{"formula": "AgCu2Al2", "sg": "P4/mbm", "xc": "OFR2", "remark": "doubtful: it includes the strain energy of another functional's geometry", "E_form [eV atom⁻¹]": -0.1}
{"formula": "(110) B2 AgSc surface", "case": "thickness t = 14.4 Å", "xc": "DFT-PBEsol", "surface energy per unit area [J/m^2]": 1.3}
{"formula": "Cd5HgS3Se3", "sg": "P3m1", "case": "Mn substitutional on Cd (Mn_Cd) (site 1 of 5), 1-in-15 replacement", "xc": "DFT-HSE06", "remark": "doubtful: it includes the strain energy of another functional's geometry", "substitutional energy [eV]": -0.7}
{"formula": "Ir3Mn4PtSn4", "sg": "P-43m", "xc": "DFT-r2SCAN", "remark": "not the ground state", "density [g cm⁻³]": 10.39, "average nearest-neighbor distance [angstrom]": 2.662, "cell length a [angstrom]": 6.165, "mean Pt–neighbor distance (8 nearest neighbors) [angstrom]": 2.693, "mean Ir–neighbor distance (8 nearest neighbors) [angstrom]": 2.661}
{"formula": "Na3PS4", "sg": "Pmn21", "xc": "N12", "optical transition energy (median) [eV]": 7.486}
{"formula": "(311) Ir2Si surface", "sg": "Fm-3m", "case": "thickness t = 11.8 Å", "xc": "r2SCAN+SOC", "work function φ [eV]": 4.9}
{"formula": "Co4CuFePd6", "sg": "Pmm2", "xc": "DFT-r2SCAN", "V/N [Å3/atom]": 13}
{"formula": "(010) Fe2Si4Zr3 surface", "sg": "C2/m", "case": "thickness t = 5.8 Å", "xc": "DFT-PBEsol", "D(E) averaged from about 0.2 eV below to about 0.2 eV above E_F [states/eV per atom]": 0.821, "spin polarization near E_F [%]": -4.69, "largest single-site spin moment (m_max) [μ_B]": 1.553}
{"formula": "Ca3YZr2N6", "sg": "C2/m", "case": "(010) surface, 5.0 Å film", "xc": "DFT-HSE06", "D(E) averaged from about 0.2 eV below to about 0.2 eV above E_F [states/eV per atom]": 0.330}
{"formula": "CuMoPt2", "sg": "Cmmm", "xc": "DFT-HSE06", "computed VBM–CBM gap [eV]": 0.0}
{"formula": "C4HfNb5", "sg": "P-1", "case": "neutral interstitial Nb (Nb_i), supercell of 30 atoms", "xc": "r2SCAN+SOC", "D(E) averaged from about 0.4 eV below to about 0.4 eV above E_F [states/eV per atom]": 0.398}
{"formula": "Mg2O4SnZn", "sg": "Pmm2", "xc": "r2SCAN+D3(BJ)-ATM", "computed largest energy gap near the Fermi level [eV]": 1.274, "computed energy gap between occupied and unoccupied states [eV]": 1.274}
{"formula": "Al3As5Ga5P3", "sg": "P3m1", "case": "neutral Ga-on-Al antisite defect (Ga_Al) (next to 3 As and 1 P), supercell of 48 atoms", "xc": "DFT (LDA)", "computed largest energy gap near the Fermi level [eV]": 0.787, "computed energy gap between occupied and unoccupied states [eV]": 0.787}
{"formula": "AgMg3Sr4", "case": "thin (110)-oriented layer, approximately 11 Å thick, indexed in the unit cell of the ordered structure", "xc": "DFT-PBEsol", "cell length a [angstrom]": 5.717, "unit cell dimension b [angstrom]": 16.27, "average nearest-neighbor distance [angstrom]": 3.342, "thickness between the outermost atoms [angstrom]": 9.059}
{"formula": "WMoNi2", "sg": "P4/mmm", "case": "Zr substituting for W, 1 in 8", "xc": "DFT-r2SCAN", "cell length a [angstrom]": 3.745, "cell length c [angstrom]": 3.747, "⟨d⟩ from the doped site to its 12 NNs [angstrom]": 2.714, "lattice volume change on a per-atom basis [%]": 1.151}
{"formula": "(11-20) AsBeHSr surface", "sg": "P3m1", "case": "thickness t = 5.9 Å", "xc": "DFT-HSE06", "valence band maximum below the vacuum level [eV]": 4.4}
{"formula": "cubic BaF2", "sg": "Fm-3m", "case": "neutral H interstitial, 24-atom cell", "xc": "DFT-HSE06", "computed largest energy gap near the Fermi level [eV]": 5.693, "computed energy gap between occupied and unoccupied states [eV]": 5.693, "cell spin magnetic moment [μ_B]": 1, "largest single-site spin moment (m_max) [μ_B]": 0.857, "measured": "undoped BaF2 (Fm-3m): band gap = 10.5 eV"}
{"formula": "(010) AlNi2P surface", "sg": "P21/c", "case": "thickness t = 10.9 Å", "xc": "DFT-HSE06", "remark": "doubtful: it includes the strain energy of another functional's geometry", "surface energy per unit area [J/m^2]": 1.6}
{"formula": "IrMoO6Ru", "sg": "P3m1", "xc": "DFT-r2SCAN", "V/N [Å3/atom]": 10}
{"formula": "Mo3SeTe7V", "sg": "P3m1", "case": "Bi substitutional on Te (Bi_Te) (site 6 of 7), 1-in-21 replacement", "xc": "r2SCAN+rVV10", "substitutional energy [eV]": 1.2}
{"formula": "BaI6K2Sn", "sg": "R3", "case": "Cs substitutional on K (Cs_K) (site 1 of 2), 1-in-6 replacement", "xc": "SCAN0", "computed largest energy gap near the Fermi level [eV]": 4.455, "computed energy gap between occupied and unoccupied states [eV]": 4.455}
{"formula": "Ca4SeTe3", "sg": "Cmmm", "xc": "vdW-DF-cx", "computed largest energy gap near the Fermi level [eV]": 1.719, "computed energy gap between occupied and unoccupied states [eV]": 1.719}
{"formula": "Na2S3Sb2Se", "sg": "Pm", "xc": "PET-OMat-S (machine-learned potential)", "V/N [Å3/atom]": 24}
{"formula": "Al2As2Ga2NP", "sg": "C2", "xc": "DFT-PBEsol", "computed VBM–CBM gap [eV]": 0.4}
{"formula": "ScFe4As2", "sg": "P42/mnm", "case": "(001) surface, 9.3 Å film", "xc": "HISS", "D(E) averaged from about 0.2 eV below to about 0.2 eV above E_F [states/eV per atom]": 0.123, "spin polarization near E_F [%]": -72.94, "largest single-site spin moment (m_max) [μ_B]": 3.012}
{"formula": "Au2NbZn3", "sg": "P4/mmm", "xc": "DFT-HSE06", "computed VBM–CBM gap [eV]": 0.0}
{"formula": "BaN2Zr", "sg": "I-42d", "xc": "DFT-PBEsol", "Hill shear modulus [GPa]": 27.76, "Young's modulus (Voigt–Reuss–Hill average) [GPa]": 75.21, "C11 [GPa]": 183.1, "C12 [GPa]": 68.09}
{"formula": "(100) AuV surface", "sg": "P21/m", "case": "thickness t = 8.2 Å", "xc": "DFT-HSE06", "work function φ [eV]": 4.5}
{"formula": "B3LiN6Sr4", "sg": "Im-3m", "xc": "DFT-r2SCAN", "computed VBM–CBM gap [eV]": 2.6}
{"formula": "Nb3S4", "sg": "P63/m", "case": "P substituting for S (6-fold site), 1 in 16", "xc": "r2SCAN+D3(BJ)-ATM", "substitutional energy [eV]": 0.7}
{"formula": "GeLa2Rh3", "sg": "R-3m", "case": "neutral missing Ge atom (v_Ge), supercell of 24 atoms", "xc": "DFT-r2SCAN", "mean outward NN displacement Δr around the defect [angstrom]": 0.036, "maximum host-atom displacement [angstrom]": 0.105}
{"formula": "Co2Ga2Y", "sg": "P4/nmm", "xc": "DFT-HSE06", "remark": "doubtful: it includes the strain energy of another functional's geometry", "E_form [eV atom⁻¹]": -0.2}